{"compound": "Fe₃C₂", "space_group": "I4/mmm", "system": "+1.5% biaxial strain in the (001) plane", "method": "GGA-PBE", "strain normal to the (001) plane [%]": -0.794}